## O₆SnSr₂Zr [P4/mmm], on the lattice of Ba2ZrSnO6
r2SCAN results
remark: doubtful
conduction-band effective mass: 0.37 m₀